Calculations on rhombohedral In3CrF6 in R-3 with r2SCAN+U yield a K0 of 25 GPa.

With r²SCAN, we obtain for hexagonal NiZn2Ga in P6_3/mmc a real part of the dielectric constant at a wavelength of 633 nm of 6.8 and an ε2 at 633 nm of 21.

Calculations on Rb2Ag2F5 in P4/mmm with r²SCAN yield a shortest Ag–F bond length of 2.19 angstrom and a shortest Rb–F bond length of 2.83 angstrom.

Calculations on tetragonal MgHf4Zr5 in P4/mmm with r²SCAN yield a volume-normalized absorption cross section of a small nanosphere in water (400–700 nm) of 17 μm²/μm³ and a volume-normalized absorption cross section of a small nanosphere in water (700–1350 nm) of 4.8 μm²/μm³.

Calculations on rhombohedral SrMg(SO4)2 in R-3 with r²SCAN yield a formation enthalpy of -2.25 eV atom⁻¹.

Calculations on orthorhombic FrOCN in Ima2 with r²SCAN yield an electron effective mass of 0.48 m₀.

Calculations on tetragonal Ba2PdGa4Ge3 in P-4m2 with r²SCAN yield an average interband dielectric loss factor ε″ over the 800–2500 nm band of 37.

Calculations on orthorhombic Pt3Si2 in Cmcm with r²SCAN yield a lightness (L*) of 76, a CIELAB a* of 3, a CIELAB b* of 3 and a chroma C* of 4.

With r²SCAN, we obtain for cubic La3Co4Ga4 in I-43m a magnitude of the Co quadrupole coupling constant of 21.5 MHz, a highest pure quadrupole resonance frequency of cobalt of 4.51 MHz, a main component Vzz of the EFG tensor at Ga of -8.71 ×10²¹ V/m², a quadrupole asymmetry parameter for gallium of 0.05, a magnitude of the Ga quadrupole coupling constant of 36.0 MHz and a highest pure quadrupole resonance frequency of gallium of 18.0 MHz.

Calculations on SbOF3 in P21/c with r2SCAN + spin-orbit coupling yield a SOC-induced valence-band spin splitting of 0.00 meV, a valence-band spin-splitting strength αv of 0.00 eV Å, a spin splitting of the conduction band of 0.00 meV and a spin-splitting coefficient αCB of 0.00 eV Å.

With r²SCAN, we obtain for orthorhombic Ho4Ni13C4 in Cmmm a free-carrier plasma energy without interband screening of 2.13 eV, an unscreened plasma energy (minimum over polarisation directions) of 1.89 eV, a lowest volume plasmon energy Ep of 13.99 eV, a localized surface plasmon resonance quality factor −ε1/ε2 at 633 nm of 0.05, a solar absorptivity of the opaque material of 44 % and a fraction of daylight transmitted by a 10-nm-thick film of 27 %.

With r2SCAN+U+rVV10, we obtain for K2MnSnCl6 in P-1 an abs(m_spin) on Mn (SOC) of 4.47 μ_B.

Calculations on orthorhombic Cs2ZnPo2 in Ibam with r2SCAN+rVV10 yield a formation enthalpy of -0.90 eV atom⁻¹.

Calculations on monoclinic C12H12NO2P in P2_1 with r2SCAN+rVV10 yield a volume of 9.7 Å³ per atom.

Calculations on hexagonal UCoSn in P-62m with r²SCAN yield a volume of 19.6 Å³ per atom.

Calculations on orthorhombic BaGaBi3 in Pmn2_1 with r2SCAN+rVV10 yield an electron occupation of the 5p subshell per barium atom of 6.0, a DOS-weighted average of E − EF over occupied Ba 5p states of -14.36 eV, an electron occupation of the 4s subshell per gallium atom of 1.4, a DOS-weighted average of E − EF over occupied Ga 4s states of -6.20 eV, an electron occupation of the 4p subshell per gallium atom of 2.1 and an electron occupation of the 6s subshell per bismuth atom of 1.8.